Computed values

[DFT (r2SCAN)] tetragonal GaZn2Zr2 (P4/mbm): distance between nearest zinc atoms = 2.43 angstrom, NN Zn–Ga separation = 2.56 angstrom, NN Zr–Zn separation = 2.79 angstrom